First-principles data

C₂₀H₂₀S₄Sn (#82) | r2SCAN with spin–orbit coupling | valence-band spin splitting 2 meV | spin-orbit-induced spin splitting in the conduction band 0.00 meV
MgV2Co3Sb3 (Cc) | r2SCAN with spin–orbit coupling | valence-band spin splitting 5 meV | spin-orbit-induced spin splitting in the conduction band 0.00 meV
Na3AlSe3 (P21/c) | r2SCAN with spin–orbit coupling | valence-band spin splitting 0.00 meV | valence-band spin-splitting constant 0.00 eV Å | spin-orbit-induced spin splitting in the conduction band 0.00 meV | SOC-induced spin-splitting parameter α (conduction band) 0.00 eV Å
1:2 ordered perovskite Ba₃MgNb₂O₉ | r2SCAN with spin–orbit coupling | valence-band spin splitting 0.00 meV | valence-band spin-splitting constant 0.00 eV Å | spin-orbit-induced spin splitting in the conduction band 0.00 meV | SOC-induced spin-splitting parameter α (conduction band) 0.00 eV Å
RaZn(CO3)F2 (P63/m) | r2SCAN with spin–orbit coupling | valence-band spin splitting 0.00 meV | valence-band spin-splitting constant 0.00 eV Å | spin-orbit-induced spin splitting in the conduction band 0.00 meV | SOC-induced spin-splitting parameter α (conduction band) 0.00 eV Å
Na₂ICl (#166) | r2SCAN with spin–orbit coupling | valence-band spin splitting 0.00 meV | valence-band spin-splitting constant 0.00 eV Å | spin-orbit-induced spin splitting in the conduction band 0.00 meV | SOC-induced spin-splitting parameter α (conduction band) 0.00 eV Å
C₂₄H₁₈N₄ (#2) | r2SCAN with spin–orbit coupling | valence-band spin splitting 0.00 meV | valence-band spin-splitting constant 0.00 eV Å | spin-orbit-induced spin splitting in the conduction band 0.00 meV | SOC-induced spin-splitting parameter α (conduction band) 0.00 eV Å
Ge₅TeSe₄ (#12) | r2SCAN with spin–orbit coupling | valence-band spin splitting 0.00 meV | valence-band spin-splitting constant 0.00 eV Å | spin-orbit-induced spin splitting in the conduction band 0.00 meV | SOC-induced spin-splitting parameter α (conduction band) 0.00 eV Å
La₂YTaO₇ (#63) | r2SCAN with spin–orbit coupling | valence-band spin splitting 0.00 meV | valence-band spin-splitting constant 0.00 eV Å | spin-orbit-induced spin splitting in the conduction band 0.00 meV | SOC-induced spin-splitting parameter α (conduction band) 0.00 eV Å
C₈H₇NO₃S (#11) | r2SCAN with spin–orbit coupling | valence-band spin splitting 0.00 meV | valence-band spin-splitting constant 0.00 eV Å | spin-orbit-induced spin splitting in the conduction band 0.00 meV | SOC-induced spin-splitting parameter α (conduction band) 0.00 eV Å
Ag2O3 (Fdd2) | r2SCAN with spin–orbit coupling | valence-band spin splitting 2 meV | spin-orbit-induced spin splitting in the conduction band 27 meV
Li2Mg2(SO4)3 (Pbcn) | r2SCAN with spin–orbit coupling | valence-band spin splitting 0.00 meV | valence-band spin-splitting constant 0.00 eV Å | spin-orbit-induced spin splitting in the conduction band 0.00 meV | SOC-induced spin-splitting parameter α (conduction band) 0.00 eV Å
NaCaHgBi (#216) | r2SCAN with spin–orbit coupling | valence-band spin splitting 21 meV | valence-band spin-splitting constant 1.8 eV Å | spin-orbit-induced spin splitting in the conduction band 5 meV | SOC-induced spin-splitting parameter α (conduction band) 0.69 eV Å
AgMg2GaS4 (I-42m) | r2SCAN with spin–orbit coupling | valence-band spin splitting 20 meV | spin-orbit-induced spin splitting in the conduction band 0.00 meV
C₉H₂₁Cl₂N₃OPt (#2) | r2SCAN with spin–orbit coupling | valence-band spin splitting 0.00 meV | valence-band spin-splitting constant 0.00 eV Å | spin-orbit-induced spin splitting in the conduction band 0.00 meV | SOC-induced spin-splitting parameter α (conduction band) 0.00 eV Å
La₃ScO₆ (#148) | r2SCAN with spin–orbit coupling | valence-band spin splitting 0.00 meV | valence-band spin-splitting constant 0.00 eV Å | spin-orbit-induced spin splitting in the conduction band 0.00 meV | SOC-induced spin-splitting parameter α (conduction band) 0.00 eV Å
SrGeF6 (R-3m) | r2SCAN with spin–orbit coupling | valence-band spin splitting 0.00 meV | valence-band spin-splitting constant 0.00 eV Å | spin-orbit-induced spin splitting in the conduction band 0.00 meV | SOC-induced spin-splitting parameter α (conduction band) 0.00 eV Å
AgInW2O8 (C2/c) | r2SCAN with spin–orbit coupling | valence-band spin splitting 0.00 meV | valence-band spin-splitting constant 0.00 eV Å | spin-orbit-induced spin splitting in the conduction band 0.00 meV | SOC-induced spin-splitting parameter α (conduction band) 0.00 eV Å
Li(XeF₂)₃(AsF₆) (#4) | r2SCAN with spin–orbit coupling | valence-band spin splitting 34 meV | valence-band spin-splitting constant 0.15 eV Å | spin-orbit-induced spin splitting in the conduction band 0.00 meV | SOC-induced spin-splitting parameter α (conduction band) 0.07 eV Å
YBiO2F2 (P-4m2) | r2SCAN with spin–orbit coupling | valence-band spin splitting 0.00 meV | spin-orbit-induced spin splitting in the conduction band 190 meV | SOC-induced spin-splitting parameter α (conduction band) 1.3 eV Å
C₁₄H₃₀N₄O₁₀ (#2) | r2SCAN with spin–orbit coupling | valence-band spin splitting 0.00 meV | valence-band spin-splitting constant 0.00 eV Å | spin-orbit-induced spin splitting in the conduction band 0.00 meV | SOC-induced spin-splitting parameter α (conduction band) 0.00 eV Å
CsTl₂InCl₄ (#10) | r2SCAN with spin–orbit coupling | valence-band spin splitting 0.00 meV | valence-band spin-splitting constant 0.00 eV Å | spin-orbit-induced spin splitting in the conduction band 0.00 meV | SOC-induced spin-splitting parameter α (conduction band) 0.00 eV Å
Sr₃OSe₂ (#15) | r2SCAN with spin–orbit coupling | valence-band spin splitting 0.00 meV | valence-band spin-splitting constant 0.00 eV Å | spin-orbit-induced spin splitting in the conduction band 0.00 meV | SOC-induced spin-splitting parameter α (conduction band) 0.00 eV Å
CaAl2Si6O16 (P1) | r2SCAN with spin–orbit coupling | valence-band spin splitting 7 meV | spin-orbit-induced spin splitting in the conduction band 0.00 meV
ThAgPO (P4/nmm) | r2SCAN with spin–orbit coupling | valence-band spin splitting 0.00 meV | valence-band spin-splitting constant 0.00 eV Å | spin-orbit-induced spin splitting in the conduction band 0.00 meV | SOC-induced spin-splitting parameter α (conduction band) 0.00 eV Å
Cs₃Mg₂Br₇ (#139) | r2SCAN with spin–orbit coupling | valence-band spin splitting 0.00 meV | valence-band spin-splitting constant 0.00 eV Å | spin-orbit-induced spin splitting in the conduction band 0.00 meV | SOC-induced spin-splitting parameter α (conduction band) 0.00 eV Å
SrCaAg₂Cl₆ (#146) | r2SCAN with spin–orbit coupling | valence-band spin splitting 0.00 meV | valence-band spin-splitting constant 0.07 eV Å | spin-orbit-induced spin splitting in the conduction band 0.00 meV
TiC₂N₆H₁₂F₆ (#12) | r2SCAN with spin–orbit coupling | valence-band spin splitting 0.00 meV | valence-band spin-splitting constant 0.00 eV Å | spin-orbit-induced spin splitting in the conduction band 0.00 meV | SOC-induced spin-splitting parameter α (conduction band) 0.00 eV Å
C₁₆H₁₅ClN₂O₂S (#2) | r2SCAN with spin–orbit coupling | valence-band spin splitting 0.00 meV | valence-band spin-splitting constant 0.00 eV Å | spin-orbit-induced spin splitting in the conduction band 0.00 meV | SOC-induced spin-splitting parameter α (conduction band) 0.00 eV Å
KNa₂AsS₄ (#121) | r2SCAN with spin–orbit coupling | valence-band spin splitting 0.00 meV | spin-orbit-induced spin splitting in the conduction band 0.00 meV
RbBi₂Br₇ (#2) | r2SCAN with spin–orbit coupling | valence-band spin splitting 0.00 meV | valence-band spin-splitting constant 0.00 eV Å | spin-orbit-induced spin splitting in the conduction band 0.00 meV | SOC-induced spin-splitting parameter α (conduction band) 0.00 eV Å
CaNb₄O₁₁ (#182) | r2SCAN with spin–orbit coupling | valence-band spin splitting 0.00 meV | spin-orbit-induced spin splitting in the conduction band 54 meV